First-principles data

compound, symmetry, theory, enthalpy of formation [eV atom⁻¹]
Hf3NbCN3, Pm-3m, SOGGA, -1.59